Simulation summary

With ωB97M-V//ωB97X-D3(BJ), we obtain for gaseous Si(NH2)(NMe2)2 (name: amidobis(dimethylamido)silicon) (remark: not checked against measurements) a first vertical ionization energy of 6.16 eV, an IE_ad of 4.89 eV, a vertical first electron affinity of 0.12 eV, an AEA of 1.07 eV and a negative-ion vertical detachment energy of 1.76 eV.
With B2GP-PLYP-D3(BJ)//ωB97X-D3(BJ), we obtain for gaseous FeCpCl(CO)2 (name: dicarbonylchloro(cyclopentadienyl)iron) (remark: not checked against measurements) a first vertical ionization energy of 7.82 eV and an IE_ad of 7.66 eV.
With ωB97M-V//ωB97X-D3(BJ), we obtain for gaseous GeH3(iPr) (name: isopropylgermane) (remark: not checked against measurements) a first vertical ionization energy of 10.02 eV and an IE_ad of 8.96 eV.
With ωB97M-V//ωB97X-D3(BJ), we obtain for gaseous Zr(OH)3 (name: trihydroxozirconium) (remark: not checked against measurements) a first vertical ionization energy of 6.50 eV, an IE_ad of 6.32 eV, a vertical first electron affinity of 0.09 eV, an AEA of 0.22 eV and a negative-ion vertical detachment energy of 0.74 eV.
With PBE0-D3(BJ)//ωB97X-D3(BJ), we obtain for gaseous [LiBr]2 (name: lithium bromide dimer) (remark: not checked against measurements) a first vertical ionization energy of 9.59 eV, an IE_ad of 8.77 eV, a vertical first electron affinity of 0.24 eV, an electron affinity (adiabatic, anion rearranged) of 0.32 eV and a vertical detachment energy (VDE) of the structurally rearranged anion of 1.56 eV.
With PBE0-D3(BJ)//ωB97X-D3(BJ), we obtain for gaseous Ru(PhEt)(cod) (name: (1,5-cyclooctadiene)(ethylbenzene)ruthenium) (remark: not checked against measurements) a first vertical ionization energy of 6.57 eV and an IE_ad of 6.02 eV.
With PBE0-D3(BJ)//ωB97X-D3(BJ), we obtain for gaseous GaMe2I (name: iododimethylgallium) a first vertical ionization energy of 8.94 eV.
Calculations on gaseous AlH3(PH3) (name: trihydrido(phosphine)aluminium) with PBE0-D3(BJ)//ωB97X-D3(BJ) (remark: not checked against measurements) yield a first vertical ionization energy of 10.03 eV, an IE_ad of 8.88 eV, an adiabatic EA (anion relaxes to weakly associated fragments) of 0.21 eV and a vertical photodetachment energy of the anion (loosely associated fragments) of 2.77 eV.
Calculations on gaseous MoO2Cl(NH2) (name: amidochlorodioxomolybdenum) with CCSD(T)//ωB97X-D3(BJ) (remark: not checked against measurements) yield a first vertical ionization energy of 10.85 eV, an IE_ad of 10.31 eV and a vertical first electron affinity of 0.67 eV.
Calculations on gaseous CCl2 (name: dichloromethylene) with PBE0-D3(BJ)//ωB97X-D3(BJ) yield a first vertical ionization energy of 9.86 eV and an IE_ad of 8.97 eV.
With ωB97M-V//ωB97X-D3(BJ), we obtain for gaseous Ge(SiH3)3 (name: tris(silyl)germanium) (remark: not checked against measurements) a first vertical ionization energy of 7.60 eV, an IE_ad of 7.03 eV, a vertical first electron affinity of 1.62 eV, an AEA of 2.55 eV and a negative-ion vertical detachment energy of 3.42 eV.
With PBE0-D3(BJ)//ωB97X-D3(BJ), we obtain for gaseous GeH3Cl (name: chlorogermane) a first vertical ionization energy of 11.11 eV.
With B2GP-PLYP-D3(BJ)//ωB97X-D3(BJ), we obtain for gaseous TiCl(OEt) (name: chloro(ethoxo)titanium) (remark: not checked against measurements) a first vertical ionization energy of 7.29 eV and an IE_ad of 7.02 eV.
Calculations on gaseous InMe(acac) (name: (acetylacetonato)(methyl)indium) with PBE0-D3(BJ)//ωB97X-D3(BJ) (remark: not checked against measurements) yield a first vertical ionization energy of 6.85 eV, an IE_ad of 5.76 eV, a vertical first electron affinity of 0.84 eV, an AEA of 1.45 eV and a negative-ion vertical detachment energy of 2.03 eV.
With CCSD(T)//ωB97X-D3(BJ), we obtain for gaseous Mg(NH2)2 (name: diamidomagnesium) (remark: not checked against measurements) a first vertical ionization energy of 8.90 eV, an IE_ad of 8.57 eV, an AEA of 0.20 eV and a negative-ion vertical detachment energy of 0.74 eV.
Calculations on gaseous TeMe (name: methyltellurium) with B2GP-PLYP-D3(BJ)//ωB97X-D3(BJ) (remark: not checked against measurements) yield a first vertical ionization energy of 8.29 eV, an IE_ad of 8.30 eV, a vertical first electron affinity of 1.57 eV, an AEA of 1.60 eV and a negative-ion vertical detachment energy of 1.62 eV.
With B2GP-PLYP-D3(BJ)//ωB97X-D3(BJ), we obtain for gaseous Ga(OMe) (name: methoxogallium) (remark: not checked against measurements) a first vertical ionization energy of 9.44 eV and an IE_ad of 9.07 eV.
Calculations on gaseous V(NMe2) (name: (dimethylamido)vanadium) with ωB97M-V//ωB97X-D3(BJ) (remark: not checked against measurements) yield a first vertical ionization energy of 6.18 eV, an IE_ad of 6.08 eV, a vertical first electron affinity of 0.59 eV, an AEA of 0.66 eV and a negative-ion vertical detachment energy of 0.67 eV.
With ωB97M-V//ωB97X-D3(BJ), we obtain for gaseous NC4H8 (name: the neutral radical of the pyrrolidino ligand) (remark: not checked against measurements) a first vertical ionization energy of 8.87 eV, an adiabatic IE with rearrangement upon ionization of 5.19 eV, a vertical first electron affinity of 0.06 eV and a negative-ion vertical detachment energy of 0.74 eV.
With ωB97M-V//ωB97X-D3(BJ), we obtain for gaseous CuCp(OH) (name: (cyclopentadienyl)(hydroxo)copper) (remark: not checked against measurements) a first vertical ionization energy of 8.47 eV and an IE_ad of 8.24 eV.
With PBE0-D3(BJ)//ωB97X-D3(BJ), we obtain for gaseous Hf(NH2)4 (name: tetraamidohafnium) (remark: not checked against measurements) a first vertical ionization energy of 8.51 eV and an IE_ad of 8.03 eV.
With r2SCAN-D4//ωB97X-D3(BJ), we obtain for gaseous Co(SiCl3)(CO)4 (name: tetracarbonyl(trichlorosilyl)cobalt) (remark: not checked against measurements; the double hybrid and the other functionals disagree) a first vertical ionization energy of 9.24 eV, an IE_ad of 8.64 eV, a vertical first electron affinity of 0.77 eV, an AEA of 1.74 eV and a negative-ion vertical detachment energy of 2.77 eV.
With PBE0-D3(BJ)//ωB97X-D3(BJ), we obtain for gaseous ZrCpF2 (name: (cyclopentadienyl)difluorozirconium) (remark: not checked against measurements) a first vertical ionization energy of 6.88 eV, an IE_ad of 6.77 eV, a vertical first electron affinity of 0.28 eV, an AEA of 0.37 eV and a negative-ion vertical detachment energy of 0.43 eV.
With PBE0-D3(BJ)//ωB97X-D3(BJ), we obtain for gaseous HCO (name: formyl radical) (remark: not checked against measurements) a first vertical ionization energy of 9.68 eV, an AEA of 0.22 eV and a negative-ion vertical detachment energy of 0.54 eV.